DFT results

Formula	Symmetry	Case	Theory	Remark	Result
hcp iridium	-	-	vdW-DF-cx	doubtful	average Fermi velocity 5.338 10⁵ m/s
orthorhombic Y2InSi	Amm2	-	optB88-vdW	doubtful	average Fermi velocity 3.257 10⁵ m/s
tetragonal ScIn2Al	P4/mmm	using the YIn2Al cell parameters	vdW-DF2	doubtful	average Fermi velocity 5.985 10⁵ m/s
Hf2TaN	Cmmm	on the lattice of Hf2ZrN	HISS	doubtful	average Fermi velocity 5.029 10⁵ m/s
LiCu3	Pmm2	on the lattice of PdCu3	WC	doubtful	average Fermi velocity 8.334 10⁵ m/s
orthorhombic LaTiNi2	Amm2	using the LaScNi2 cell parameters	DFT (PBEsol)	-	average Fermi velocity 2.371 10⁵ m/s; intraband plasma frequency ωp (isotropic average) 3.486 eV; orientationally averaged ρλ figure of merit 12.21 10⁻¹⁶ Ω m²
Al2Y	I4/mmm	-	DFT (PBEsol)	doubtful	average Fermi velocity 5.032 10⁵ m/s
L12 Ni3Pd	-	-	DFT-LDA	doubtful	average Fermi velocity 2.390 10⁵ m/s
rhombohedral BaCuAs2	R-3m	-	N12	doubtful	average Fermi velocity 5.181 10⁵ m/s
orthorhombic PtRh	Pmmn	-	r²SCAN+SOC	doubtful	average Fermi velocity 3.102 10⁵ m/s
BaSrPdSi	R3m	-	HSE06 hybrid DFT	doubtful	average Fermi velocity 3.460 10⁵ m/s
rhombohedral Ba2AgGa	R3m	-	WC	doubtful	average Fermi velocity 2.911 10⁵ m/s
tetragonal Pd2InSn	P4/mmm	using the Pd2InAl cell parameters	r2SCAN meta-GGA	doubtful	average Fermi velocity 8.400 10⁵ m/s; intraband plasma frequency ωp (E ∥ c) 6.782 eV
rhombohedral BaSrPdZn	R3m	-	DFT-LDA	doubtful	average Fermi velocity 3.323 10⁵ m/s
V2MoFe	Fm-3m	-	WC	doubtful	average Fermi velocity 2.291 10⁵ m/s
cubic La3Al	Pm-3m	-	r2SCAN meta-GGA	doubtful	average Fermi velocity 3.299 10⁵ m/s
cubic MgSn	Pm-3m	-	r2SCAN meta-GGA	doubtful	average Fermi velocity 13.94 10⁵ m/s
tetragonal Au2AgGa	I4/mmm	using the Pt2AgGa cell parameters	MS2	doubtful	average Fermi velocity 11.98 10⁵ m/s
tetragonal ordered AuMg0.5Zn0.5	P4/mmm	-	LAK	doubtful	average Fermi velocity 13.19 10⁵ m/s
tetragonal ordered Mg0.25Cd0.25Zn0.5	I4/mmm	-	DFT (PBEsol)	doubtful	average Fermi velocity 11.62 10⁵ m/s
Cd2ScGe	P4/mmm	-	DFT (PBEsol)	doubtful	average Fermi velocity 7.128 10⁵ m/s
Ti2WPt	Fm-3m	on the lattice of Ti2WCu	HSE06 hybrid DFT	doubtful	average Fermi velocity 4.572 10⁵ m/s
orthorhombic AgCuIn2	Amm2	-	DFT (PBEsol)	doubtful	average Fermi velocity 11.60 10⁵ m/s
orthorhombic CaGe	Cmcm	-	OFR2	doubtful	average Fermi velocity 3.847 10⁵ m/s
rhombohedral ordered ScTe0.5S0.5	R3m	(11-20) biaxial strain, ε = +2%	HSE06 hybrid DFT	-	average Fermi velocity 3.215 10⁵ m/s; strain energy per atom 9.494 meV/atom; mean biaxial stress (tension positive) 3.554 GPa
cubic W3Ti	Fm-3m	using the W3Mo cell parameters	mBEEF	-	average Fermi velocity 6.007 10⁵ m/s
tetragonal MoPt2	I4/mmm	using the TaPt2 cell parameters	GAM	-	average Fermi velocity 1.900 10⁵ m/s; intraband plasma frequency ωp (isotropic average) 2.426 eV; ωp (basal plane) 2.512 eV; intraband plasma frequency ωp (E ∥ c) 2.245 eV; orientationally averaged ρλ figure of merit 24.40 10⁻¹⁶ Ω m²; resistivity–mean free path product in the basal plane 24.58 10⁻¹⁶ Ω m²
tetragonal CaY2Ru	P4/mmm	-	HSE06 hybrid DFT	doubtful	average Fermi velocity 4.623 10⁵ m/s
rhombohedral BaPtCuZn	R3m	-	TM	doubtful	average Fermi velocity 4.586 10⁵ m/s
cubic La2IrRh	Fm-3m	-	DFT (PBEsol)	doubtful	average Fermi velocity 3.508 10⁵ m/s
hexagonal hafnium monosilicide (HfSi)	P63/mmc	-	r²SCAN-L	doubtful	average Fermi velocity 4.741 10⁵ m/s
tetragonal CaZn2In	P4/mmm	-	r2SCAN meta-GGA	doubtful	average Fermi velocity 8.652 10⁵ m/s